First-principles data

Formula  Space group  Case  Functional  ε$_{zz}$ (z normal to the (001) plane) [%]
FeCd2Ag  P4/mmm  +2% biaxial strain in the (001) plane  GGA-PBEsol  -3.148
ScNbO$_{4}$  Cmc2$_{1}$, #36  +2.4% biaxial strain in the (001) plane  HSE  -1.159
TiSnO$_{4}$  I$\bar{4}$m2, #119  +1.5% biaxial strain in the (001) plane  r²SCAN  -1.800
LaScPt$_{2}$Zn  I$\bar{4}$m2, #119  -1.5% biaxial strain in the (001) plane  r²SCAN  1.650